Calculated properties

## Ni(PF3)3 adsorbed on Al-terminated NiAl(100)
rev-vdW-DF2 results
remark: some starts fell apart, so it may be short-lived
d$_{min}$(Ni–Al), adsorbate Ni to surface Al: 2.60 Å
d$_{min}$(F–Al), adsorbate F to surface Al: 1.99 Å
maximum Ni-P bond length within the adsorbate: 2.09 Å
maximum F-P bond length within the adsorbate: 1.74 Å